Calculated properties

At the r2SCAN+D3(BJ) level, TaWS₄ in P-6m2, hexagonal shows an average DOS within approximately ±0.4 eV of the Fermi level of 0.334 states/eV per atom. At the DFT-r2SCAN level, Ba3Pt7Cu2 in R-3m shows an average DOS within approximately ±0.4 eV of the Fermi level of 0.404 states/eV per atom. According to DFT-HSE06, Pb substituting for Ti in CaTi2O4 in Cmcm (1 in 12) has an average DOS within approximately ±0.4 eV of the Fermi level of 0.060 states/eV per atom. According to DFT-PBEsol, Mo substituting for W in W2C in Pbcn (1 in 16) has an average DOS within approximately ±0.4 eV of the Fermi level of 0.482 states/eV per atom.